DFT results

non-crystalline (SnO₂)₀.₇₄₉(Ga₂O₃)₀.₁₇(GeO₂)₀.₀₈₂ by r2SCAN with HSE06's shift (remark: a learned potential made the glass) -> n(633 nm) 2.016
non-crystalline (La₂O₃)₀.₃₇(ZrO₂)₀.₆₃ by r2SCAN meta-GGA (remark: a learned potential made the glass) -> DC dielectric constant 26.1
non-crystalline Ge₁₆Sb₉S₇₅ (at.%) by r2SCAN with HSE06's shift (remark: a learned potential made the glass; this method failed a lab check: Tauc gap, between like materials) -> calculated Tauc band gap 2.33 eV
non-crystalline Ga₁₅Ge₃₇Se₄₈ (at.%) by HSE06 hybrid DFT (remark: a learned potential made the glass) -> calculated band gap Eg excluding band-tail states 1.92 eV
amorphous Hf63Al37 oxynitride with 47% N by r2SCAN+rVV10 (remark: a learned potential made the glass) -> ρ 7.982 g/cm^3, Young modulus 164 GPa, cation coordination number (mean) 5.26, mean bond length 2.049 Å, energy of formation ΔEf -2.57 eV/atom
non-crystalline (SiO₂)₀.₅₇₁(SrO)₀.₃₃(Y₂O₃)₀.₀₉₉ by r2SCAN meta-GGA (remark: a learned potential made the glass) -> per-atom formation energy -3.234 eV/atom
non-crystalline (SiO₂)₀.₉₆₉(Li₂O)₀.₀₃₁ by r2SCAN with HSE06's shift (remark: a learned potential made the glass) -> calculated Tauc band gap 7.76 eV, n(633 nm) 1.468
non-crystalline (In₂O₃)₀.₄₄₉(HfO₂)₀.₄₃₅(SnO₂)₀.₁₁₆ by r2SCAN+rVV10 (remark: a learned potential made the glass) -> ρ 7.603 g/cm^3, Young modulus 124 GPa, cation coordination number (mean) 5.89, mean bond length 2.138 Å, energy of formation ΔEf -2.41 eV/atom
non-crystalline (ZrO₂)₀.₈₀₂(Al₂O₃)₀.₁₉₈ by r2SCAN+rVV10 (remark: a learned potential made the glass) -> ρ 4.855 g/cm^3, Young modulus 139 GPa, cation coordination number (mean) 5.89, mean bond length 2.050 Å, energy of formation ΔEf -3.51 eV/atom
non-crystalline (In₂O₃)₀.₂₉₉(ZnO)₀.₄₅₅(WO₃)₀.₂₄₇ by r2SCAN meta-GGA (remark: a learned potential made the glass) -> DC dielectric constant 17.5
non-crystalline (HfO₂)₀.₈₉(Ta₂O₅)₀.₀₄₇(SiO₂)₀.₀₆₃ by r2SCAN+rVV10 (remark: a learned potential made the glass) -> ρ 9.065 g/cm^3, Young modulus 145 GPa, cation coordination number (mean) 6.23, mean bond length 2.073 Å, energy of formation ΔEf -3.61 eV/atom
amorphous Zn54In35W11 oxide by r2SCAN+rVV10 (remark: a learned potential made the glass) -> ρ 6.504 g/cm^3, Young modulus 98.4 GPa, cation coordination number (mean) 4.92, mean bond length 2.047 Å, energy of formation ΔEf -1.77 eV/atom